At the DFT (r2SCAN) level, ZrPdHg2 in No. 123 (remark: doubtful) shows a mean Fermi velocity of 4.149 10⁵ m/s.

According to SOGGA, AuCuSnTe3 in P21/m has a formation energy of -0.1 eV per atom.

At the B1WC level, RbKMg2BiSb in Aem2 (remark: doubtful: it includes the strain energy of another functional's geometry) shows an energy relative to the Imm2 order of -0.085 meV/atom.

At the hybrid DFT (HSE06) level, Y3ScIn4O12 in No. 6 shows a density of 6.317 g/cm³, a mean distance to the nearest neighbour of 2.123 Å, a lattice constant a of 5.458 Å, a lattice constant b of 8.087 Å, a lattice constant c of 5.736 Å and a β of the conventional cell of 91.04 °.

At the rev-vdW-DF2 level, CoBr3 in C2/m shows a bulk modulus of 25 GPa.

At the PBE0 level, Cs2CuAuCl2Br4 in No. 139 ([100] axis strained by -3%, remaining dimensions unchanged) shows a calculated band gap of 1.8 eV.

At the HSEsol level, IrCu in No. 221 shows a calculated band gap of 0.0 eV.

At the DFT-PBEsol level, zircon-type scandium vanadate (+1.5% equibiaxial strain in (110)) shows an energy relative to the unstrained cell of 3.312 meV/atom and a mean in-plane stress, positive in tension of 3.115 GPa.

According to DFT (r2SCAN), Na3SbTe4 in I-43m has a volume of 33 Å³ per atom.

According to DFT (r2SCAN), HfZrCoSi2 in No. 12 has a density of states within about 0.2 eV of the Fermi level of 0.639 states/eV per atom.

According to r2SCAN-L, Ga2AlBP3Sb in P3m1 (+1.5% biaxial strain in the (0001) plane, other dimensions held) has a density of states within about 0.2 eV of the Fermi level of 0.098 states/eV per atom.

According to SevenNet-0 (machine-learned potential), Co3GaAl2 in No. 139 (I4/mmm-type order, 67% pairs of dissimilar atoms) has a transverse speed of sound in a polycrystal of 3.125 km/s and an elastic Debye temperature of 459.3 K.

At the r2SCAN+D3(BJ) level, TaTi2Se6 in No. 12 (-2.4% equibiaxial strain in (001)) shows a lattice constant a of 15.79 Å, a lattice constant b of 3.434 Å, a lattice constant c of 7.671 Å, a density of 6.292 g/cm³, a mean distance to the nearest neighbour of 2.546 Å and a shortest distance from Ti to its first shell of neighbours of 2.528 Å.

According to PET-OMat-S (machine-learned potential), Zr2NiSi2 in No. 71 has a formation energy of -0.9 eV per atom.

At the PET-OMat-S (machine-learned potential) level, C49 hafnium digermanide shows a formation energy of -0.5 eV per atom.

At the hybrid DFT (HSE06) level, D03 triiron aluminide shows a net magnetic moment of 2.0 μB per atom. Experimentally, Fe3Al (Fm-3m) has a saturation moment per atom of 1.3 μB.

At the HSE06+D3 level, ZrTiSnS6 in No. 148 (R-3-type order, 0% pairs of dissimilar atoms) shows a volume of 22 Å³ per atom.

At the HSE06+D3 level, C2H8BrNOGe in No. 2 (at p = 4.5 GPa) shows a lattice constant a of 5.525 Å, a lattice constant b of 5.904 Å, a lattice constant c of 8.342 Å, a density of 2.786 g/cm³, a mean distance to the nearest neighbour of 1.318 Å and a mean distance from the Br site to its 2 nearest neighbours of 2.470 Å.

At the PET-OMat-S (machine-learned potential) level, CsMnC3N3 in No. 225 (uniaxially strained by -0.75% along [111]) shows an energy relative to the unstrained cell of 0.073 meV/atom and a uniaxial stress, positive in tension of -0.188 GPa.

According to DFT-PBEsol, BaY2O2 in No. 139 has a formation energy of -2.4 eV per atom.

At the SevenNet-0 (machine-learned potential) level, Zr6CrAs2 in P-62m shows a lowest optical phonon at the zone centre (negative if imaginary) of 85.11 cm⁻¹.

At the hybrid DFT (HSE06) level, LaNiNb2O7Cl in No. 123 shows a net magnetic moment of 0.2 μB per atom.

According to WC, ZrPt6Ag in No. 123 (+1.2% equibiaxial strain in (001)) has a density of states within about 0.2 eV of the Fermi level of 0.904 states/eV per atom.

At the DFT-PBEsol level, Mo6Co7 μ phase shows a density of states within about 0.4 eV of the Fermi level of 1.181 states/eV per atom, a spin polarisation near the Fermi level of -5.18 % and a largest spin moment on one atom of 0.980 μB.